Computed values

We ran DFT (r2SCAN) on the Al-Sn pair (Al_Ga–Sn_In) in InGaZnO4 (indium gallium zinc oxide) in P2/m (Ga and Zn ordered in rows, charge +1, on the In site with 6 O at 2.17 to 2.23 Å, atom: Al with 5 O at 1.80 to 2.05 Å, part of the defect) and found that its net Bader charge on Al in the ground state is 2.50 e. We ran r2SCAN on r2SCAN+rVV10 geometries on a surface Al atom (bonded to 3 O, and to C of the adsorbate; 0.2 Å above the adsorbate-free surface's top heavy atom) beside intact adsorbed GaEt3 on clean α-Al2O3(0001) surface (coverage 0.73 × 10¹⁴ cm⁻²) (remark: at best metastable, as a reacted form is lower) and found that its Al Bader charge (ground state) is 2.46 e and its Bader charge of Al with the core hole (hole charge included) is 2.89 e. We ran r2SCAN on r2SCAN+rVV10 geometries on a surface Al atom (bonded to 6 Al, and to F of the adsorbate; 0.3 Å above the adsorbate-free surface's top heavy atom; one of 2 alike) beside reacted WF6 (split into F5W (on Al) and F (on Al)) on bare Al(111) slab (coverage 0.91 × 10¹⁴ cm⁻²) (remark: other products may be lower) and found that its Al Bader charge (ground state) is 0.85 e and its Bader charge of Al with the core hole (hole charge included) is -0.33 e. We ran DFT (r2SCAN) on an Al atom occupying a Ti lattice site (Al_Ti) in Ti2CN in I41/amd (alloy with ordered site occupancies) and found that its q_Bader(Al) is 2.51 e, its local magnetic moment on Al is 0.0 Bohr magnetons, its trace of the relaxation volume tensor is -1.5 Å^3, its minimum Al-N distance is 2.09 Å and its minimum Al-C distance is 2.11 Å. When interstitially incorporated Al in amorphous GeO2 (charge state +3, averaged over the lowest-energy site in each cell) is calculated with DFT (r2SCAN) (remark: a learned potential made the glass), the QTAIM charge of Al is 2.59 e and the net spin moment is 0 Bohr magnetons. When a surface Al atom (bonded to 6 Ru and 4 Al, and to Al of the adsorbate; 0.1 Å below the adsorbate-free surface's top heavy atom) beside intact adsorbed AlMe3 on bare RuAl (110) substrate (coverage 1.00 × 10¹⁴ cm⁻²) is calculated with r2SCAN on r2SCAN+rVV10 geometries, the Al Bader charge (ground state) is 1.78 e and the Bader charge of Al with the core hole (hole charge included) is 0.17 e. We ran DFT (r2SCAN) on a Mo atom occupying an Al lattice site (Mo_Al) in w-aluminium nitride (charge +3, atom: Al with 4 N at 1.86 to 2.02 Å, 3.2 Å from the defect) and found that its net Bader charge on Al in the ground state is 2.40 e and its Bader charge difference Δq of Al (defective minus pristine crystal) is 0.00 e. We ran DFT (r2SCAN) on an extra Al atom in amorphous SiO2 of low density (charge +1, mean over cells) (remark: the glass is a bond-switching model; an electronic state is unsure) and found that its Al Bader charge, transition-state configuration of migration is 2.08 e, its net spin moment at the migration saddle point is 0 Bohr magnetons, its closest-atom distance from Al in the transition-state configuration for migration is 1.71 Å and its host strain energy at the saddle point of the hop is 7.62 eV. When a surface Al atom (bonded to 6 Ni and 4 Al, and to O of the adsorbate; level with the adsorbate-free surface's top heavy atom) beside intact adsorbed hexafluoroacetylacetone (enol) on bare NiAl (110) substrate (coverage 1.08 × 10¹⁴ cm⁻²) is calculated with r2SCAN on r2SCAN+rVV10 geometries, the Al Bader charge (ground state) is 1.85 e and the Bader charge of Al with the core hole (hole charge included) is 0.48 e. We ran DFT (r2SCAN) on the Al-F pair (Al_Zr–F_O) in monoclinic zirconium oxide (charge 0, on the O site with 3 Zr at 2.05 to 2.16 Å, atom: Al with 5 O at 1.84 to 2.00 Å and 1 F at 2.36 Å, part of the defect) and found that its net Bader charge on Al in the ground state is 2.52 e. We ran DFT (r2SCAN) on Al_Ta in a-Ta39Al14N47 (site-averaged) (remark: a learned potential made the glass) and found that its QTAIM charge of Al is 2.12 e, its Al Bader volume is 5.8 Å^3, its magnetic moment of Al is 0.0 Bohr magnetons and its dNN of Al is 1.96 Å. When an Al atom (bonded to 1 O at 1.88 Å, 1 N at 2.00 Å and 3 Ti at 2.81 to 2.98 Å; bonded to the added N; in the electrode's outer plane) at interstitial N (0.4 Å outside the electrode's outer plane) in a stack of monoclinic HfO2(001) sandwiched between Ti3AlC(001) electrodes is calculated with DFT (r2SCAN) (remark: one small model of the interface; the stack's own moments are left out), the Al Bader charge (ground state) is 0.57 e. When an added Al atom (bonded to 3 O at 1.93 to 2.14 Å and 3 N at 2.00 to 2.04 Å; in the electrode's outer plane that the polarization points towards) at Al on Ti's site (in the electrode's outer plane that the polarization points towards) in a stack of TiN(111)/orthorhombic Hf0.5Zr0.5O2/TiN(111) stack with 5.6 additional O atoms per nm² is calculated with DFT (r2SCAN) (remark: one small model of the interface; the oxide has a head-to-head domain wall), the Al Bader charge (ground state) is 2.56 e. When the Al-F pair (Al_Hf–F_O) in monoclinic hafnium dioxide (charge 0, on the O site with 3 Hf at 2.04 to 2.14 Å, atom: Al with 5 O at 1.84 to 2.02 Å and 1 F at 2.36 Å, part of the defect) is calculated with DFT (r2SCAN), the net Bader charge on Al in the ground state is 2.52 e. We ran DFT (r2SCAN) on Al diffusion via vacancies in V2N (divanadium nitride) in P-31m (replacing vanadium, with a vanadium-site vacancy as its partner) and found that its QB(Al, TS) from Bader charge analysis is 1.71 e, its local magnetic moment on Al in the transition state is 0.0 Bohr magnetons, its transition-state relaxation volume is 0.5 Å^3 and its minimum Al-N distance at the transition state is 1.99 Å. We ran r2SCAN+rVV10 on one Al atom on free-standing pristine monolayer 1H-WSe2, at 6% biaxial tension (relaxed adsorption geometry) and found that its QTAIM charge of Al is 0.87 e, its shortest Al-Se distance is 2.72 Å and its shortest Al-W distance is 3.32 Å.